First-principles data

We ran r2SCAN on VNi2Te3 [P21/m] and found that its density of electronic states g(E) within roughly 0.4 eV on either side of the Fermi level is 0.594 states/eV per atom.

When a Fe substitutional on Ni in NiMnN₂ [I-42d] (on 1 of 8 sublattice sites) is calculated with r²SCAN+rVV10, the substitution energy is -0.4 eV.

We ran PBEsol on the (110) surface of IrRuMgGe [F-43m] (4.3 Å thick film) and found that its calculated band gap E_g is 0.0 eV.

When the (110) surface of AgIrSc₂ [Fm-3m] (9.3 Å thick film) is calculated with HSE12s+SOC, the E_vac − E_F is 3.8 eV.

We ran PBEsol on a Zr substitutional on Ta in VTa₂O₆ [P4₂/mnm] (on 1 of 8 sublattice sites) (remark: not the ground state) and found that its M_tot per cell is 11 Bohr magnetons and its largest single-site spin moment (m_max) is 1.871 Bohr magnetons.

We ran PBEsol on the (100) surface of AgRaLiAs₂ [I-4m2] (9.2 Å thick film) and found that its surface energy per unit area is 0.8 J/m^2.

We ran SevenNet-0 (machine-learned potential) on a Cl substitutional on C in niobium gallium carbide MAX phase [P6₃/mmc] (on 1 of 8 sublattice sites) and found that its substitution energy is 1.9 eV.

When InGaZnO₄ (indium gallium zinc oxide) [R3m] is calculated with HSE06, the calculated largest E_g near the Fermi energy is 2.981 eV and the calculated HOMO-LUMO gap is 2.981 eV. When InGaZnO4 (R-3m) is measured, the band gap is 3.5 eV (single crystal).

When N substituting for C in CsC2O2 [C2/m] (1 in 16) is calculated with LDA (remark: doubtful: it includes the strain energy of another functional's geometry), the substitution energy is 1.4 eV.

We ran r2SCAN on a Pd substitutional on Cu in Bi₃CuLa₅ [P6₃/mcm] (on 1 of 4 sublattice sites) and found that its lattice constant a is 9.836 Å, its c is 6.761 Å, its average distance from the impurity site to the 8 nearest atoms is 3.126 Å and its atomic volume change ΔΩ/Ω_0 is 0.096 %.

When the (100) surface of NbTaTi₂N₄ [I4/mmm] (6.5 Å thick film) is calculated with r2SCAN, the avg. NN distance r_NN is 2.075 Å, the separation of the film's two opposite outermost atomic planes is 4.623 Å and the minimum interatomic distance is 1.985 Å.

When a Sb substitutional on Se (2-fold site) in PtTeSe₄ [C2/m] (on 1 of 24 sublattice sites) is calculated with optB88-vdW, the density of electronic states g(E) within roughly 0.4 eV on either side of the Fermi level is 0.362 states/eV per atom.

When a Ge substitutional on As (site 1 of 2) in Al₂Ga₂As₃Sb [Cmm2] (on 1 of 12 sublattice sites) is calculated with HSE06, the calculated largest E_g near the Fermi energy is 0.926 eV and the calculated HOMO-LUMO gap is 0.000 eV.

When a neutral Sn antisite on the La site (site 1 of 2) in Sn₅La₈Te [I-4] (28 atoms per supercell) is calculated with r²SCAN+SOC, the density of electronic states g(E) within roughly 0.4 eV on either side of the Fermi level is 0.666 states/eV per atom.

When W5MoNi2 [P-4m2] is calculated with PET-OMat-S (machine-learned potential), the elastic modulus C44 is 74.28 GPa, the ω_max(Γ) of the simulation cell is 288.1 cm-1, the ν (Hill average) is 0.323, the polycrystalline longitudinal sound velocity is 5.102 km/s, the transverse sound velocity v_t of the polycrystalline aggregate is 2.608 km/s and the elastic-constant Debye temperature T_D is 353.7 K.

When the (001) surface of NbTi₄CN₄ [I4/mmm] (10.6 Å thick film) is calculated with PBEsol, the surface energy per unit area is 1.6 J/m^2.